Task: estimate the r2SCAN+rVV10 result for a top Zr atom (originally bonded to 6 F; already out on the surface, 6.4 Å from its lattice site) carrying 3 NH2 (the surface has 3 F fewer) on fluorinated monoclinic ZrO2(-111), with 18.0 F per nm² (in a rebuilt form of the surface, 1.33 nm² cell) (remark: includes a rearrangement of the surface; the surface has many rebuilt forms, and lower ones may exist; the surface is metastable, as it has a lower form).
Answer: net Bader charge on the Zr atom 2.68 e, overall QTAIM (Bader) charge of the ligands -1.68 e, displacement of the Zr atom away from the surface -0.80 Å, minimum Zr-surface bond length 2.04 Å and number of bonds still linking the Zr atom to the surface 2

Task: estimate the HSE06 on r2SCAN geometries result for a Ga atom (bonded to 4 O; 3.30 Å from the defect) at an O vacancy holding two H (charge 0; as two H on metals; the missing O was bonded to 2 In, 1 Ga and 1 Zn; nearest metals Zn at 1.7 Å, Ga at 2.0 Å, In at 2.8 Å, In at 2.8 Å and In at 3.2 Å) in amorphous In-Ga-Zn-O (In:Ga:Zn = 3:2:1) (remark: such values missed their lab check; a learned potential made the glass; includes a lasting rearrangement of the glass; the sign means little, as η is near 1).
Answer: ⁷¹Ga quadrupole coupling C_Q (eQV_zz/h) 17.4 MHz